First-principles data

Task: estimate the HSE06 result for Sn substituting for In in In2GeSiO7 (Cm) (1 in 6).
Answer: computed widest gap in the density of states around EF 3.782 eV and computed energy gap between occupied and unoccupied states 0.000 eV

Q: What does PBEsol+U give for a (100) slab of PuOBr (P4/nmm, no. 129) (film thickness 4.0 Å)?
A: The computed band-gap energy is 1.98 eV.